Calculated properties

- InScYN₃ (Imm2, no. 44), -0.75% uniaxial strain along [001]: HSE calculated smallest valence-to-conduction band gap at the same k-point 2.788 eV
- Ti15In6Bi2As (Fmmm): PET-MAD-S 1.6 (machine-learned potential) volume 18.4 A^3/atom
- O'3-NaNiO2 (C2/m), +1.5% biaxial strain in the (001) plane, other dimensions held: LDA+U magnetic moment 0.25 μB per atom
- hexagonal close-packed Al, +0.8% uniaxial strain along [0001]: HSE12s calculated band gap 0.00 eV; vs observed: unstrained Al (Fm-3m): band gap 0 eV (a metal, no gap)
- TaLaMg₂O₆ (R3̄, no. 148), +3% uniaxial strain along [11-20]: r²SCAN calculated smallest valence-to-conduction band gap at the same k-point 4.629 eV
- ZrLaSbO₆ (P312, no. 149): SevenNet-l3i5 (machine-learned potential) C44 50.87 GPa, Hill-averaged Poisson ratio 0.320, longitudinal sound speed in the polycrystalline material 5.837 km/s, polycrystalline transverse sound velocity 3.005 km/s, Debye temperature ΘD from the average sound velocity 407.1 K
- post-perovskite MgGeO₃, -0.5% biaxial strain in the (001) plane: optB88-vdW conduction-band effective mass 0.29 m0
- Zr₂Al₄C₅ (R3̄m, no. 166), +1.5% biaxial strain in the (10-10) plane: GGA-PBEsol DOS within ~0.4 eV of EF 0.174 states/eV per atom, energy relative to the unstrained structure 6.459 meV/atom, mean in-plane normal stress in the tension-positive convention 5.769 GPa